Computed values

Within r2SCANh, RuNO2F6 (Cmmm) (at 1.5 GPa) is found to have a net magnetization of 0.30 μ_B/atom.

beta-GaS (P63/mmc) (+3.38% shear strain between [1-100] and [11-20]) was studied in rSCAN, where its calculated direct band gap equals 2.242 eV. In experiments on unstrained GaS (P63/mmc), the smallest direct gap is 2.8 eV (298 K, approximate one-photon absorption edge).

Sr5CaO6 (C2/m) was studied in MACE-MPA-0 (machine-learned potential), where its Voigt–Reuss–Hill shear modulus equals 58.32 GPa, its aggregate Young's modulus Y (VRH) equals 143.3 GPa, its Voigt-Reuss-Hill Poisson ratio ν_VRH equals 0.228, its polycrystalline longitudinal elastic wave velocity vl equals 5.951 km/s, its S-wave velocity of the polycrystalline material equals 3.531 km/s and its elastic Debye temperature θD equals 452.9 K.

Mg5Co intermetallic (P4/mmm, no. 123) was studied in MS-B86bl, where its cell volume per atom equals 19.8 Å3/atom.